transition-state theory on r2SCAN+rVV10 gives one H2 molecule in non-crystalline SiCN hydrogenated to 39 at.% H (cell formula Si36N22C28H54) (at the bottleneck of one cell, ring of 13 Si, 10 C and 3 N atoms, centered 1.99 Å from the nearest atom of the unperturbed glass, shortest contact H–H 2.13 Å) (remark: not checked against measurements; the glass is a bond-switching model; uncertain by an order of magnitude or more; a real film may be far more permeable) a log₁₀ gas permeability in mol·m/(m²·s·Pa), that cell, dilute limit, 25 °C of -17.1, a log₁₀ gas permeability in mol·m/(m²·s·Pa), that cell, dilute limit, 200 °C of -15.4 and a log₁₀ gas permeability in mol·m/(m²·s·Pa), that cell, dilute limit, 400 °C of -14.4.
transition-state theory on PBE0-D3(BJ) on r2SCAN+rVV10 geometries gives one Xe atom in organosilicate glass (SiCOH) with two methyl groups to three Si (modelled as Si27C18O45H54) (remark: not checked against measurements; the glass is a bond-switching model; uncertain by an order of magnitude or more; a real film may be far more permeable; in some cells the top is approximate, as no saddle converged, or one of the path's saddles is unconfirmed, so the barrier may be too low, or a lower path may be missing) a log10 permeability in mol/(m s Pa) at 25 °C (dilute-gas limit, median of 5 cells) of -20.9, a log10 permeability in mol/(m s Pa) at 200 °C (dilute-gas limit, median of 5 cells) of -18.4 and a log10 permeability in mol/(m s Pa) at 400 °C (dilute-gas limit, median of 5 cells) of -17.1.